DFT results

isolated slab with 2 metal-atom layers built from bulk non-polar Pbcn HfO2 in the (111) orientation, bare slab, Miller indices for a 4.9 × 5.7 × 5.2 Å cell
functional: r²SCAN+rVV10
remark: this method missed its lab check
deviation of the cation interplanar spacing d_1,2 from its bulk value (planes indexed from the surface, averaged over the two film surfaces): -0.5 %